Simulation summary

DFT-PBEsol gives LuFe2Si2 (space group I4/mmm) a density of 8.13 g/cm³ and a states at Fermi level of 0.87 per eV per atom.